DFT results

Bi2 Pd1 Zr6(0001) surface (space group P-62m), terminated by Zr3Pd over Zr3Bi2 and, on the other side, terminated by Zr3Bi2 over Zr3Pd; r2SCAN; average surface formation energy: 1.63 J m-2; average isotropic surface stress (positive = tensile): 1.1 N/m
bixbyite diindium trioxide, migration of the N_O–Vac_O pair, q=+1; HSE06; 3D migration barrier: 1.60 eV; max. ETS over solute jumps: 1.48 eV
wurtzite beryllium monoxide, complex formed by an O vacancy defect and an O vacancy defect (Vac_O–Vac_O); r2SCAN; metastable (+3/+2) CTL above the VBM: 2.01 eV; metastable (-2/-3) CTL above the VBM: 8.02 eV
Ca1 O2 Zn1 (space group Pna21), N at the O position (N_O), on the 4a site, fractional coordinates 0.1, 0.14, 0.45; r²SCAN with HSE06 band edges; zero-phonon line for hole capture in charge state -1: 2.20 eV; E_rel (h⁺ capture at q = -1): 0.80 eV; mean phonon energy ħω for hole capture at q = -1: 47 meV; lower-bound estimate of the Huang–Rhys parameter S for hole trapping in charge state -1: 16.9; classical barrier ΔEb for non-radiative hole capture in the -1 charge state: 0.62 eV; free-to-bound emission peak (radiative hole capture, initial q = -1): 1.40 eV
wurtz-stannite Cu2CdSiSe4, Si-on-Cu antisite defect (Si_Cu); r²SCAN with HSE06 band edges (remark: further charges may be stable); zero-phonon line for electron capture in charge state +3: 1.22 eV; reorganisation energy λ for electron capture by a centre of charge +3: 0.47 eV; avg. phonon energy (e⁻ capture at q = +3): 23 meV; lower-bound estimate of the Huang–Rhys parameter S for electron trapping in charge state +3: 20.5; classical barrier for nonradiative electron capture in the +3 charge state: 0.30 eV; PL band maximum ħω_max for radiative capture of a CBM electron in charge state +3: 0.75 eV
Ir2MnGa (space group Fm-3m), (111) surface, ending in Ir over Mn; r2SCAN; work function φ: 5.0 eV
β-gallium sesquioxide (space group C2/m), complex formed by Li at the Ga position and Li at the Ga position (Li_Ga–Li_Ga); r2SCAN; metastable (-1/-2) CTL above the VBM: 1.18 eV; metastable (-2/-3) CTL above the VBM: 1.43 eV
Bi2 Mg1 (space group P4/nmm); r²SCAN+rVV10; layer strain upon isolation from the bulk: -5.6 %; interlayer spacing in the crystal: 8.73 Å; shortest interatomic distance between layers: 3.42 Å
LuVxP1−xO4 (x = 0.75) (space group I41/amd), random substitutional alloy; r2SCAN; average volume per atom: 12 Å³ per atom
caesium tungstate(101) surface (space group Pnma), terminated by O over O, from the bulk band edges; r2SCAN; E_vac − E_CBM: 1.5 eV
Ba3 Ca1 O6 Pd1(10-11) surface (space group R-3c), terminated by O over BaCa and, on the other side, terminated by Ba over O; r2SCAN; average surface formation energy: 1.13 J m-2; E − E_VBM of occupied surface states: 0.44 eV; depth of empty surface states below the conduction band minimum: 0.92 eV; average isotropic surface stress (positive = tensile): 0.5 N/m
ZnSixGe1−xN2 (x = 0.375) (space group Pna21), random substitutional alloy; HSE06; calculated band gap with SOC: 3.90 eV; calculated band gap bowing parameter: 0.32 eV
MgPt3O6 (space group Cmmm), Mg vacancy; r²SCAN with HSE06 band edges (remark: further charges may be stable); acceptor ionization energy (0/-1): 0.06 eV; (0/-1) CTL below the CBM: 1.28 eV; (-1/-2) CTL above the VBM: 0.23 eV; (-1/-2) CTL below the CBM: 1.10 eV
garnet Y3Al5O12, Cu hopping between interstitial positions, q=+2, unpaired electrons: 1; r2SCAN; E_mig along [1 -1 -1]: 0.46 eV; upper bound to the energy barrier for migration in three dimensions: 0.66 eV
Ca1 F4 Pd1 (space group I4/mcm), neutral F vacancy defect (Vac_F), under fluorine-rich conditions; r2SCAN; E_f (unrelaxed): 4.74 eV; Δμ_tot: 1 μ_B
pyrite-type tin(IV) oxide, Ga at the Sn position (Ga_Sn), under the most favorable growth conditions for the defect; r²SCAN with HSE06 band edges; midgap formation energy: 2.14 eV
Gd1 Tl3(110) surface (space group Pm-3m), terminated by half a plane of Tl over GdTl; r2SCAN; Gd magnetic moment (topmost sites, within atomic spheres): 7.24 μ_B
Ca9 Cd1 O10 (space group C2/m), La at the Ca position (La_Ca), Wyckoff position 4h (0, 0.3, 0.5); r²SCAN with HSE06 band edges (remark: further charges may be stable); number of unpaired electrons (q = +1): 0.00; number of unpaired electrons (q = 0): 1
CuPt-ordered GaAlAs2 (space group R3m), C on As's site, site 3a at 0 0 0.12; r²SCAN with HSE06 band edges; acceptor ionization energy (0/-1): 0.04 eV; (0/-1) CTL below the CBM: 1.67 eV
Ge1 In1 Se3 (space group P-31m); HSE06; calculated Eg (1L): 2.25 eV
B2 Mn5 Si1(001) surface (space group I4/mcm), terminated by half a plane of Si over 2 Mn; r2SCAN; mean of the two principal surface stresses (tension positive): 1.0 N/m
Co4 Fe3 Si1(001) surface (space group I4/mmm), terminated by half a plane of FeSi over 2 Co; r2SCAN; work function φ: 4.2 eV
La6 P3 S2 Se1(11-2) surface (space group C2/m), terminated by La6 P3 S2 Se1 over La6 P3 S2 Se1; r²SCAN+rVV10; mean of the two principal surface stresses (tension positive): 1.1 N/m
Th3 Tl5(111) surface (space group Cmcm), terminated by Tl over Tl and Th; r2SCAN; mean of the two principal surface stresses (tension positive): 1.3 N/m